DFT results

clean (10-10) surface of wurtzite ZnO, surface Zn atom (bonded to 3 O, and to F of the adsorbate; level with the adsorbate-free surface's top heavy atom) beside intact adsorbed MoF6, coverage 0.75 per nm² by r2SCAN ΔSCF on r2SCAN+rVV10 geometries (remark: its lab check passed, but had no case like this; its calibration, in a metal, may not carry over; at best metastable, as a reacted form is lower; a bond of the surface opens) -> Zn 2p3/2 core-level binding energy (CLBE, from the surface's pre-adsorption vacuum level, aligned to one measured peak) 1026.86 eV
adsorbate-free Co (0001) facet, Zn atom (in CH3Zn; bonded to C, and to 3 Co of the surface) of reacted ZnMe2 (split into CH3Zn (on Co) and CH3 (on Co)), coverage 1.19 per nm² by r2SCAN ΔSCF on r2SCAN+rVV10 geometries (remark: its lab check passed, but had no case like this; its calibration, in a metal, may not carry over; other products may be lower) -> E_B(Zn 2p3/2) (E_F = 0, calibrated to one experimental line) 1021.18 eV
hydroxylated monoclinic HfO2(-111) slab carrying 2.3 terminal OH groups, 2.3 bridging OH groups and 2.3 H2O molecules per square nanometer of surface, Zn atom (in C2H5Zn; bonded to C, and to 3 O of the surface) of the adsorbed product of the step O-H* + ZnEt2 → O-ZnEt* + C2H6, coverage 0.76 per nm² by r2SCAN ΔSCF on r2SCAN+rVV10 geometries (remark: its lab check passed, but had no case like this; its calibration, in a metal, may not carry over; the product may have lower forms) -> Zn 2p3/2 core-level binding energy (CLBE, from the surface's pre-adsorption vacuum level, aligned to one measured peak) 1026.21 eV
Si0.5Ge0.5(100) slab with one Si-bound OH and one Ge-bound H per dimer, alternating between the two sides of the row, Zn atom (in C2H5Zn; bonded to C, and to O and Ge of the surface) of reacted ZnEt2 (split into C2H5Zn (on Ge and O) and C2H5 (on Si)), coverage 0.82 per nm² by r2SCAN ΔSCF on r2SCAN+rVV10 geometries (remark: its lab check passed, but had no case like this; one random arrangement of the alloy; its calibration, in a metal, may not carry over; other products may be lower) -> Zn 2p3/2 core-level binding energy (CLBE, from the surface's pre-adsorption vacuum level, aligned to one measured peak) 1026.44 eV